{"formula": "Hf at the Σ3 (112)[1-10] symmetric tilt grain boundary in bcc Mo", "case": "one solute atom per 0.73 nm²", "xc": "RPBE", "remark": "the same calculation in r2SCAN missed its lab check", "segregation energy from a substitutional site in bulk Mo (negative if bound) (most stable site) [eV]": -0.04}